Simulation summary

cesium copper manganese chloride Cs2CuMnCl6 (I4/mmm), (100) face, 7.2 Å slab | DFT-r2SCAN | mean distance to the nearest neighbour: 2.518 Å | distance between the film's outermost nuclei: 6.933 Å | shortest distance between two atoms: 2.204 Å
SnTeS4 (C2/m), two-dimensional (2D) nanosheet, 1-layer | HSE06+D3 | mean distance to the nearest neighbour: 2.580 Å | height between the outermost atoms: 3.007 Å | lattice constant a: 3.705 Å | lattice constant b: 6.446 Å
YNi2Al2 (I4/mmm), (100) surface, 6.0 Å film | DFT-r2SCAN | mean distance to the nearest neighbour: 2.449 Å | distance between the film's outermost nuclei: 4.261 Å | shortest distance between two atoms: 2.244 Å
intermetallic Hf2TiNi2 (Immm), (001) face, 12.6 Å slab | DFT-r2SCAN | mean distance to the nearest neighbour: 2.479 Å | distance between the film's outermost nuclei: 11.46 Å | shortest distance between two atoms: 2.364 Å
vanadium cobalt germanide VCoGe (Pnma), (100) face, 14.9 Å slab | DFT-r2SCAN | mean distance to the nearest neighbour: 2.331 Å | distance between the film's outermost nuclei: 13.40 Å | shortest distance between two atoms: 2.249 Å
GaAlAs2 (P-3m1), (11-20) surface, 5.6 Å film | DFT-r2SCAN (remark: doubtful: the cell's symmetry or starting geometry may have kept it from a lower structure) | mean distance to the nearest neighbour: 2.475 Å | distance between the film's outermost nuclei: 4.466 Å | shortest distance between two atoms: 2.450 Å
Ta2NbW3Mo6 (Immm), (001) surface, 20.1 Å film | DFT-r2SCAN | mean distance to the nearest neighbour: 2.720 Å | distance between the film's outermost nuclei: 17.95 Å | shortest distance between two atoms: 2.637 Å
intermetallic Y4Au3Zn (P4/mmm), (110) face, 5.0 Å slab | DFT-r2SCAN | mean distance to the nearest neighbour: 2.896 Å | distance between the film's outermost nuclei: 2.573 Å | shortest distance between two atoms: 2.864 Å
intermetallic Y3AuZn2 (P4/mmm), (110) face, 10.0 Å slab | DFT-r2SCAN | mean distance to the nearest neighbour: 2.986 Å | distance between the film's outermost nuclei: 7.628 Å | shortest distance between two atoms: 2.965 Å
intermetallic Pd3InSn (C2/m), (100) face, 4.9 Å slab | DFT-r2SCAN | mean distance to the nearest neighbour: 2.678 Å | distance between the film's outermost nuclei: 3.496 Å | shortest distance between two atoms: 2.658 Å
vanadium silver sulfide V4AgS8 (I-4m2), (001) face, 14.4 Å slab | DFT-r2SCAN | mean distance to the nearest neighbour: 2.328 Å | distance between the film's outermost nuclei: 13.25 Å | shortest distance between two atoms: 2.182 Å
intermetallic Mn4CoAl5 (P4/mmm), (110) face, 3.9 Å slab | DFT-r2SCAN | mean distance to the nearest neighbour: 2.569 Å | distance between the film's outermost nuclei: 2.115 Å | shortest distance between two atoms: 2.379 Å
CdO, (110) film, about 11 Å thick, with Mg for the outermost Cd | DFT-PBEsol | mean distance to the nearest neighbour: 2.111 Å | height between the outermost atoms: 8.501 Å | distance from a replaced site to the nearest atom of the rest of the film: 1.979 Å
intermetallic WAg (Cmme), (100) face, 6.3 Å slab | DFT-r2SCAN | mean distance to the nearest neighbour: 2.611 Å | distance between the film's outermost nuclei: 5.094 Å | shortest distance between two atoms: 2.461 Å
Mn2GeSe4 (I-42m), (101) face, 5.1 Å slab | DFT-r2SCAN (remark: not the ground state) | mean distance to the nearest neighbour: 2.408 Å | distance between the film's outermost nuclei: 3.547 Å | shortest distance between two atoms: 2.375 Å
lithium ruthenium tin oxide Li2RuSnO6 (Pnn2), (100) face, 9.8 Å slab | DFT-r2SCAN | mean distance to the nearest neighbour: 1.869 Å | distance between the film's outermost nuclei: 9.503 Å | shortest distance between two atoms: 1.691 Å
intermetallic MgNbCo2 (Fm-3m), (110) face, 4.2 Å slab | DFT-r2SCAN | mean distance to the nearest neighbour: 2.458 Å | distance between the film's outermost nuclei: 2.936 Å | shortest distance between two atoms: 2.366 Å
strontium iridium cobalt oxide SrIrCoO6 (P312), (11-20) face, 10.1 Å slab | DFT-PBEsol | mean distance to the nearest neighbour: 1.880 Å | distance between the film's outermost nuclei: 9.868 Å | shortest distance between two atoms: 1.659 Å
hcp Ba (P63/mmc), (10-10) surface, 7.5 Å film | DFT-PBEsol | mean distance to the nearest neighbour: 4.224 Å | distance between the film's outermost nuclei: 4.939 Å | shortest distance between two atoms: 4.224 Å
intermetallic Ti2NiAl (I4/mmm), (100) face, 4.1 Å slab | DFT-r2SCAN | mean distance to the nearest neighbour: 2.450 Å | distance between the film's outermost nuclei: 2.013 Å | shortest distance between two atoms: 2.350 Å
intermetallic HfPt2 (I4/mmm), (101) face, 12.7 Å slab | DFT-r2SCAN | mean distance to the nearest neighbour: 2.728 Å | distance between the film's outermost nuclei: 11.55 Å | shortest distance between two atoms: 2.671 Å
intermetallic PdAuAl4, (101)-oriented film, film thickness ~14 Å, {111}-oriented with respect to the parent cubic axes, Sn in place of the outermost Al | DFT-PBEsol | mean distance to the nearest neighbour: 2.561 Å | height between the outermost atoms: 12.63 Å | distance from a replaced site to the nearest atom of the rest of the film: 2.657 Å
intermetallic PtAu2 (P-3m1), (11-20) face, 5.7 Å slab | DFT-r2SCAN | mean distance to the nearest neighbour: 2.713 Å | distance between the film's outermost nuclei: 4.165 Å | shortest distance between two atoms: 2.669 Å
orthorhombic perovskite NaCoF3, (100) face, 11.2 Å slab | DFT-HSE06 (remark: not the ground state) | mean distance to the nearest neighbour: 2.045 Å | distance between the film's outermost nuclei: 10.40 Å | shortest distance between two atoms: 1.911 Å